Relaxed structures from a DFT study of monolayer ZrS2 on a polar monolayer of CuInP2Se6; √3×√3 on 1×1 cells, rotated by 30°, the polar layer strained to fit

They can include metastable forms, forms that only their symmetry keeps from distorting, and reference structures, such as a clean host or a free molecule. Many lattices were held, and may come from another functional.

A free-standing sheet (1 Cu, 1 In, 2 P and 6 Se atoms), relaxed in r2SCAN+rVV10:
10
Lattice="5.515 -3.1841 0 5.515 3.1841 0 0 0 18" pbc="T T F"
Se 5.373 -1.091 7.245
Se 1.884 -0.923 7.245
Se 3.774 2.015 7.245
P 0 0 7.824
In 7.353 0 8.729
P 0 0 10.075
Cu 3.677 0 10.302
Se 7.246 -1.989 10.758
Se 9.129 0.901 10.758
Se 5.685 1.087 10.758

A free-standing sheet (1 Cu, 1 In, 2 P, 6 S, 6 Se and 3 Zr atoms), loosely relaxed in rev-vdW-DF2:
19
Lattice="5.4884 -3.1687 0 5.4884 3.1687 0 0 0 24" pbc="T T F"
Se 5.591 -1.237 6.981
Se 9.253 -0.877 6.981
Se 7.11 2.114 6.981
P 7.318 0 7.559
In 3.659 0 8.439
P 7.318 0 9.837
Cu 0 0 10.129
Se 3.55 -1.928 10.54
Se 5.383 0.87 10.54
Se 2.044 1.058 10.54
S 3.66 -2.11 14.094
S 1.831 1.055 14.094
S 5.486 1.056 14.094
Zr 7.318 0 15.548
Zr 0 0 15.55
Zr 3.659 0 15.56
S 5.491 -1.057 17.008
S 9.146 -1.054 17.008
S 7.316 2.111 17.008

A free-standing sheet (1 Cu, 1 In, 2 P, 6 S, 6 Se and 3 Zr atoms), loosely relaxed in rev-vdW-DF2:
19
Lattice="5.4884 -3.1687 0 5.4884 3.1687 0 0 0 24" pbc="T T F"
Se 5.589 -1.234 7.198
Se 9.251 -0.88 7.198
Se 7.113 2.114 7.198
P 7.318 0 7.778
In 3.659 0 8.663
P 7.318 0 10.054
Cu 0 0 10.304
Se 3.558 -1.935 10.753
Se 5.385 0.88 10.753
Se 2.034 1.055 10.753
S 1.826 -1.054 13.887
S 5.489 -1.061 13.887
S 3.662 2.115 13.887
Zr 3.66 -2.113 15.349
Zr 1.829 1.055 15.349
Zr 5.488 1.057 15.349
S 0 0 16.806
S 3.659 0 16.803
S 7.318 0 16.801

A free-standing sheet (1 Cu, 1 In, 2 P, 6 S, 6 Se and 3 Zr atoms), loosely relaxed in rev-vdW-DF2:
19
Lattice="5.4884 -3.1687 0 5.4884 3.1687 0 0 0 24" pbc="T T F"
Se 5.592 -1.237 7.212
Se 9.252 -0.876 7.212
Se 7.109 2.113 7.212
P 7.318 0 7.793
In 3.659 0 8.663
P 7.318 0 10.068
Cu 0 0 10.476
Se 3.542 -1.917 10.775
Se 5.378 0.857 10.775
Se 2.058 1.06 10.775
S 0 0 13.845
S 3.659 0 13.86
S 7.318 0 13.854
Zr 5.489 -1.055 15.314
Zr 9.146 -1.056 15.314
Zr 7.318 2.111 15.314
S 3.66 -2.113 16.77
S 1.829 1.056 16.77
S 5.489 1.057 16.77

A free-standing sheet (1 Cu, 1 In, 2 P, 6 S, 6 Se and 3 Zr atoms), loosely relaxed in rev-vdW-DF2:
19
Lattice="5.4884 -3.1687 0 5.4884 3.1687 0 0 0 24" pbc="T T F"
Se 5.591 -1.236 7.173
Se 9.252 -0.878 7.173
Se 7.111 2.113 7.173
P 7.318 0 7.754
In 3.659 0 8.626
P 7.318 0 10.03
Cu 0 0 10.405
Se 3.545 -1.921 10.736
Se 5.38 0.862 10.736
Se 2.052 1.059 10.736
S 0 0 13.894
S 3.659 0 13.906
S 7.318 0 13.901
Zr 3.659 -2.112 15.361
Zr 1.83 1.056 15.361
Zr 5.488 1.056 15.361
S 5.489 -1.057 16.816
S 9.147 -1.056 16.816
S 7.317 2.112 16.816

A free-standing sheet (1 Cu, 1 In, 2 P, 6 S, 6 Se and 3 Zr atoms), loosely relaxed in rev-vdW-DF2:
19
Lattice="5.4884 -3.1687 0 5.4884 3.1687 0 0 0 24" pbc="T T F"
Se 5.591 -1.237 6.98
Se 9.253 -0.877 6.98
Se 7.11 2.114 6.98
P 7.318 0 7.559
In 3.659 0 8.438
P 7.318 0 9.836
Cu 0 0 10.143
Se 3.549 -1.926 10.54
Se 5.382 0.868 10.54
Se 2.046 1.059 10.54
S 3.66 -2.112 14.093
S 1.829 1.055 14.093
S 5.488 1.057 14.093
Zr 1.829 -1.055 15.552
Zr 5.488 -1.057 15.552
Zr 3.66 2.112 15.552
S 0 0 17.009
S 3.659 0 17.008
S 7.318 0 17.006

A free-standing sheet (1 Cu, 1 In, 2 P, 6 S, 6 Se and 3 Zr atoms), relaxed in r2SCAN+rVV10:
19
Lattice="5.515 -3.1841 0 5.515 3.1841 0 0 0 24" pbc="T T F"
Se 5.615 -1.172 7.229
Se 9.238 -0.92 7.229
Se 7.208 2.092 7.229
P 7.353 0 7.81
In 3.677 0 8.705
P 7.353 0 10.064
Cu 0 0 10.305
Se 3.572 -1.985 10.741
Se 5.448 0.901 10.741
Se 2.011 1.083 10.741
S 5.517 -1.065 13.887
S 9.194 -1.058 13.887
S 7.35 2.123 13.887
Zr 0 0 15.334
Zr 3.677 0 15.326
Zr 7.353 0 15.336
S 3.676 -2.12 16.773
S 1.841 1.061 16.773
S 5.513 1.059 16.773

A free-standing sheet (1 Cu, 1 In, 2 P, 6 S, 6 Se and 3 Zr atoms), loosely relaxed in rev-vdW-DF2:
19
Lattice="5.4884 -3.1687 0 5.4884 3.1687 0 0 0 24" pbc="T T F"
Se 3.86 -2.111 6.952
Se 1.73 0.881 6.952
Se 5.386 1.23 6.952
Cu 7.318 0 7.416
P 3.659 0 7.653
In 0 0 9.039
P 3.659 0 9.928
Se 8.945 -1.054 10.51
Se 5.592 -0.883 10.51
Se 7.416 1.936 10.51
S 1.829 -1.056 14.131
S 5.488 -1.056 14.131
S 3.659 2.113 14.131
Zr 3.659 -2.113 15.589
Zr 1.829 1.057 15.589
Zr 5.489 1.056 15.589
S 0 0 17.045
S 3.659 0 17.045
S 7.318 0 17.046

A free-standing sheet (1 Cu, 1 In, 2 P, 6 S, 6 Se and 3 Zr atoms), loosely relaxed in rev-vdW-DF2:
19
Lattice="5.4884 -3.1687 0 5.4884 3.1687 0 0 0 24" pbc="T T F"
Se 3.86 -2.111 7.177
Se 1.73 0.881 7.177
Se 5.387 1.23 7.177
Cu 7.318 0 7.643
P 3.659 0 7.876
In 0 0 9.264
P 3.659 0 10.152
Se 8.944 -1.052 10.735
Se 5.594 -0.882 10.735
Se 7.416 1.934 10.735
S 0 0 13.905
S 3.659 0 13.915
S 7.318 0 13.912
Zr 1.828 -1.054 15.371
Zr 5.487 -1.059 15.371
Zr 3.662 2.113 15.371
S 7.318 -2.112 16.826
S 5.489 1.055 16.826
S 9.146 1.056 16.826

A free-standing sheet (1 Cu, 1 In, 2 P, 6 S, 6 Se and 3 Zr atoms), loosely relaxed in rev-vdW-DF2:
19
Lattice="5.4884 -3.1687 0 5.4884 3.1687 0 0 0 24" pbc="T T F"
Se 3.86 -2.111 6.965
Se 1.73 0.881 6.965
Se 5.387 1.23 6.965
Cu 7.318 0 7.432
P 3.659 0 7.665
In 0 0 9.051
P 3.659 0 9.943
Se 8.945 -1.053 10.524
Se 5.593 -0.883 10.524
Se 7.416 1.936 10.524
S 5.489 -1.057 14.116
S 9.147 -1.055 14.116
S 7.317 2.112 14.116
Zr 0 0 15.575
Zr 3.659 0 15.573
Zr 7.318 0 15.576
S 3.659 -2.112 17.03
S 1.83 1.055 17.03
S 5.487 1.056 17.03

A free-standing sheet (1 Cu, 1 In, 2 P, 6 S, 6 Se and 3 Zr atoms), loosely relaxed in rev-vdW-DF2:
19
Lattice="5.4884 -3.1687 0 5.4884 3.1687 0 0 0 24" pbc="T T F"
Se 3.861 -2.111 7.216
Se 1.73 0.881 7.216
Se 5.386 1.23 7.216
Cu 7.318 0 7.68
P 3.659 0 7.916
In 0 0 9.303
P 3.659 0 10.19
Se 8.944 -1.053 10.773
Se 5.593 -0.882 10.773
Se 7.416 1.935 10.773
S 0 0 13.861
S 3.659 0 13.871
S 7.318 0 13.87
Zr 3.662 -2.113 15.327
Zr 1.828 1.053 15.327
Zr 5.487 1.059 15.327
S 5.49 -1.054 16.784
S 9.145 -1.056 16.784
S 7.319 2.11 16.784

A free-standing sheet (1 Cu, 1 In, 2 P, 6 S, 6 Se and 3 Zr atoms), loosely relaxed in rev-vdW-DF2:
19
Lattice="5.4884 -3.1687 0 5.4884 3.1687 0 0 0 24" pbc="T T F"
Se 3.859 -2.11 7.192
Se 1.731 0.882 7.192
Se 5.386 1.229 7.192
Cu 7.318 0 7.662
P 3.659 0 7.893
In 0 0 9.277
P 3.659 0 10.17
Se 8.946 -1.05 10.75
Se 5.594 -0.885 10.75
Se 7.413 1.935 10.75
S 3.66 -2.114 13.893
S 1.828 1.056 13.893
S 5.489 1.058 13.893
Zr 5.489 -1.056 15.354
Zr 9.147 -1.056 15.354
Zr 7.317 2.112 15.354
S 0 0 16.809
S 3.659 0 16.807
S 7.318 0 16.809

A free-standing sheet (1 Cu, 1 In, 2 P, 6 S, 6 Se and 3 Zr atoms), relaxed in r2SCAN+rVV10:
19
Lattice="5.515 -3.1841 0 5.515 3.1841 0 0 0 24" pbc="T T F"
Se 3.844 -2.097 7.234
Se 1.777 0.903 7.234
Se 5.409 1.193 7.234
Cu 7.353 0 7.706
P 3.677 0 7.916
In 0 0 9.262
P 3.677 0 10.17
Se 9.044 -1.087 10.744
Se 5.567 -0.92 10.744
Se 7.45 2.007 10.744
S 3.678 -2.122 13.884
S 1.838 1.06 13.884
S 5.514 1.062 13.884
Zr 0 0 15.327
Zr 3.677 0 15.334
Zr 7.353 0 15.323
S 5.516 -1.062 16.77
S 9.191 -1.06 16.77
S 7.353 2.122 16.77

A free-standing sheet (1 Cu, 1 In, 2 P, 6 S, 6 Se and 3 Zr atoms), relaxed in rev-vdW-DF2:
19
Lattice="5.4884 -3.1687 0 5.4884 3.1687 0 0 0 24" pbc="T T F"
Se 5.589 -1.233 7.234
Se 9.25 -0.881 7.234
Se 7.115 2.113 7.234
P 7.318 0 7.817
In 3.659 0 8.697
P 7.318 0 10.096
Cu 0 0 10.321
Se 3.562 -1.936 10.789
Se 5.384 0.884 10.789
Se 2.031 1.052 10.789
S 5.491 -1.058 13.848
S 9.148 -1.053 13.848
S 7.315 2.111 13.848
Zr 0 0 15.308
Zr 3.659 0 15.306
Zr 7.318 0 15.316
S 3.659 -2.111 16.765
S 1.831 1.055 16.765
S 5.487 1.056 16.765

A free-standing sheet (1 Cu, 1 In, 2 P, 6 S, 6 Se and 3 Zr atoms), relaxed in rev-vdW-DF2:
19
Lattice="5.4884 -3.1687 0 5.4884 3.1687 0 0 0 24" pbc="T T F"
Se 3.858 -2.111 7.246
Se 1.732 0.883 7.246
Se 5.388 1.227 7.246
Cu 7.318 0 7.731
P 3.659 0 7.945
In 0 0 9.329
P 3.659 0 10.223
Se 8.941 -1.049 10.799
Se 5.598 -0.882 10.799
Se 7.414 1.93 10.799
S 3.662 -2.109 13.833
S 1.831 1.052 13.833
S 5.484 1.057 13.833
Zr 0 0 15.291
Zr 3.659 0 15.309
Zr 7.318 0 15.284
S 5.492 -1.057 16.75
S 9.146 -1.053 16.75
S 7.315 2.109 16.75

A free-standing sheet (1 Cu, 1 In, 2 P, 6 S, 6 Se and 3 Zr atoms), relaxed in optB86b-vdW:
19
Lattice="5.4814 -3.1647 0 5.4814 3.1647 0 0 0 24" pbc="T T F"
Se 5.579 -1.233 7.236
Se 9.241 -0.881 7.236
Se 7.105 2.114 7.236
P 7.309 0 7.817
In 3.654 0 8.704
P 7.309 0 10.093
Cu 0 0 10.268
Se 3.563 -1.937 10.785
Se 5.378 0.889 10.785
Se 2.022 1.048 10.785
S 5.484 -1.057 13.841
S 9.136 -1.052 13.841
S 7.306 2.109 13.841
Zr 0 0 15.303
Zr 3.654 0 15.301
Zr 7.309 0 15.311
S 3.655 -2.108 16.763
S 1.829 1.054 16.763
S 5.48 1.054 16.763

A free-standing sheet (1 Cu, 1 In, 2 P, 6 S, 6 Se and 3 Zr atoms), relaxed in optB86b-vdW:
19
Lattice="5.4814 -3.1647 0 5.4814 3.1647 0 0 0 24" pbc="T T F"
Se 3.846 -2.11 7.245
Se 1.731 0.889 7.245
Se 5.386 1.222 7.245
Cu 7.309 0 7.78
P 3.654 0 7.943
In 0 0 9.317
P 3.654 0 10.218
Se 8.93 -1.044 10.792
Se 5.593 -0.882 10.792
Se 7.402 1.926 10.792
S 3.657 -2.107 13.83
S 1.828 1.051 13.83
S 5.477 1.056 13.83
Zr 0 0 15.291
Zr 3.654 0 15.307
Zr 7.309 0 15.283
S 5.485 -1.055 16.751
S 9.134 -1.052 16.751
S 7.306 2.107 16.751
